{"compound": "Ge2TeSe", "space_group": "R3m, #160", "method": "HSE06+SOC", "intrinsic σ/τ at room temperature [×10¹⁸ per Ω m s]": 0.0099, "intrinsic σ/τ at 600 K [×10¹⁸ per Ω m s]": 0.47, "intrinsic σ/τ at 900 K [×10¹⁸ per Ω m s]": 2.1}
{"compound": "TaHfScO6", "space_group": "P4_2nm, #102", "method": "r2SCAN meta-GGA", "remark": "signs depend on the cell's orientation", "SHG coefficient d31 [pm/V]": 0.67, "SHG coefficient d33 [pm/V]": -0.64}